Calculated properties

Crystal; System; Method; Remark; Integrated IR absorption intensity per cell, summed over both in-plane polarisations [km/mol]
α-cristobalite SiO2(101) with 4.9 single silanols per nm²; "band of the Zr-O stretch of OH bonded to Zr (the higher in wavenumber of 2 such; one mode per cell) at the reacting site before the step Zr-O-H* + Hf(NMe2)4 → Zr-O-Hf(NMe2)3* + HNMe2 (earlier: ZrCl4 binds at O-H and loses Cl as HCl, then H2O replaces the grafted group's Cl with OH, releasing HCl (three times)), 1.6 nm² cell"; PBEsol; "not checked against measurements; less sure, as it couples to atoms that were held; rough, from few k-points"; 230